First-principles data

We ran r2SCAN meta-GGA on the (001) surface of orthorhombic BaCl2 [Pnma] (14.0 Å film) and found that its calculated electronic band gap is 5.80 eV.